DFT results

compound & symmetry & functional & result & experimental value \\
\hline
NbSCl & No. 160 & PBE+D3 & density 4.72 g/cm³ & - \\
KBaSiP2 & No. 69 & PBE & density 2.99 g/cm³; energy above competing phases 197 meV/atom; cohesive energy 3.38 eV/atom; states at Fermi level 0.13 per eV per atom & - \\
CaBi & P63/mmc & PBE & density 5.85 g/cm³; energy above competing phases 12 meV/atom; cohesive energy 2.99 eV/atom; states at Fermi level 0.30 per eV per atom & - \\
delta-YH2 & Fm-3m & r²SCAN & density 4.29 g/cm³; energy above competing phases -27 meV/atom; states at Fermi level 0.22 per eV per atom & density = 4.29 g/cm³ (fcc) \\
Sc2Se3 (scandium sesquiselenide) & No. 148 & r²SCAN & density 4.43 g/cm³; energy above competing phases 33 meV/atom; cohesive energy 5.06 eV/atom & Sc2Se3 (Fddd): cohesive energy = 4.91 eV per atom (heats of formation); Sc2Se3 (Sc2S3 type, orthorhombic, Fddd): density = 4.55 g/cm³ (298 K) \\
InAlSiS4 & No. 43 & r²SCAN & density 2.82 g/cm³; energy above competing phases 38 meV/atom; cohesive energy 4.07 eV/atom & - \\
LiPd7 & No. 225 & r²SCAN & density 10.68 g/cm³; energy above competing phases -12 meV/atom; cohesive energy 3.94 eV/atom; states at Fermi level 0.93 per eV per atom & - \\
AgGaSnS4 & No. 82 & r²SCAN & density 4.19 g/cm³; energy above competing phases 28 meV/atom; cohesive energy 3.51 eV/atom & - \\